Calculated properties

compound  symmetry  case  method  remark  highest phonon wavenumber at q = 0 (without LO–TO splitting) [cm-1]
ordered In₀.₂₅Al₀.₇₅As  P4̄m2  -  DFT (PBE)  without LO-TO splitting  365
Ga1 In1 O6 Y2  P6̄m2  in the unit cell of Sc₂InGaO₆  SevenNet-0 (machine-learned potential)  without LO-TO splitting  719
niobium hemicarbide  P3̄m1  +0.5% biaxial strain parallel to (0001)  DFT (PBE)  without LO-TO splitting  599
Cd3ZnS4  P-43m  -  PET-OMat-S (machine-learned potential)  without LO-TO splitting  282